First-principles data

HSE06+D3 run on C10H6Br2N2O4 [P-1] finished: calculated E_gap = 2.33 eV